DFT results

rev-vdW-DF2 predicts that CH3CCH2(ads) on W(110) (remark: this method missed its lab check) has a formation energy (reference species: CH4(g), H2(g)) of 1.05 eV.
optB88-vdW//rev-vdW-DF2 gives Ta(CH3OH)N adsorbed on (10-11)-oriented ε-TaN terminated by nitrogen atoms (remark: the same calculation in rev-vdW-DF2 missed its lab check) a ΔE_f (vs. Ta(s), CH4(g), H2O(g), NH3(g), H2(g)) of -0.88 eV.
r2SCAN predicts that a substitutional chlorine impurity (Cl_O) in amorphous In-Ga-Zn-O of composition In:Ga:Zn = 3:1:1 (site: O, original neighbors: Zn 1.96 Å, Zn 2.06 Å, In 2.08 Å, Zn 2.14 Å, Fermi level: CBM, reference states: ½Cl2 and ½O2) (remark: a learned potential made the glass; not checked against measurements; one site in one model; the ion has left its site, so it's more like an interstitial near a neutral vacancy; in a larger cell the conduction band may take its electrons) has an energy required to form the defect in charge state -1 of 2.84 eV.
HISS predicts that one extra H2O molecule (intact or dissociated into two OH groups) in amorphous In-Ga-Zn-O (In:Ga:Zn = 1:1:4) (at a site beside a void where it rests at charge 0 as two hydroxyls, with O bonded to In at 2.12 Å, In at 2.23 Å, and O bonded to Zn at 1.97 Å, In at 2.20 Å, Zn at 2.43 Å, Fermi level at the conduction band minimum, against water vapour) (remark: a learned potential made the glass; not checked against measurements, and a related check on crystals missed; without dispersion; one site in one model; includes a lasting rearrangement of the glass) has an energy required to form the defect in charge state 0 of -1.44 eV.
optB88-vdW//rev-vdW-DF2 predicts that atomic O adsorbed on Ru(0001) precovered with 1.3 dmbd per nm² (1.59 nm² cell, dmbd: 2,3-dimethylbutadiene) (remark: the same calculation in rev-vdW-DF2 missed its lab check on clean surfaces) has a formation energy (reference species: H2O(g), H2(g)) of -0.76 eV.
HSE06 gives O vacancy in the vicinity of the a-InGaZn4O7/a-Al2O3 interface (site in the amorphous Al2O3 film, 5.1 Å off interface 2, CN = 3 (Al), electron chemical potential at the a-InGaZn4O7 VBM, with respect to O2 molecules) (remark: one site in one model; not checked against measurements) a formation energy of the +1 charge state of 2.44 eV and a formation energy of the 0 charge state of 5.90 eV.
RPBE//rev-vdW-DF2 gives MoCl2 on C/Mo(110) at an C precoverage of 5.3 atoms/nm² (cell cross-section 1.12 nm^2) (remark: the same calculation in rev-vdW-DF2 missed its lab check on clean surfaces; the surface itself rearranges; the layer has a lower arrangement that the search missed) a formation energy, ΔE_form, using solid Mo, HCl gas and H2 gas as references of -2.42 eV and a ΔΔE_ads vs. clean surface (positive = weaker binding) of -0.23 eV.
r2SCAN gives a substitutional fluorine impurity (F_O) in amorphous In-Ga-Zn-O of composition In:Ga:Zn = 5:1:6 (parent site O, CN = 3: Ga 1.82 Å, In 2.15 Å, In 2.16 Å, Fermi level: CBM, references: ½F2, ½O2) (remark: a learned potential made the glass; not checked against measurements; one site in one model; may include the glass's own relaxation; in a larger cell the conduction band may take its electrons) an energy required to form the defect in charge state -1 of 2.08 eV.